crystal & case & functional & shortest O–Rh bond length between adsorbate and surface [Å] & longest O–C bond in the adsorbed species [Å] & length of the C–H bond in the adsorbed state [Å] \\
\hline
HCOO on EtCp-precovered Rh(211) (1.7 EtCp/nm²) & simulation cell of 1.78 nm² in the surface plane & rev-vdW-DF2 & 2.09 & 1.27 & 1.11 \\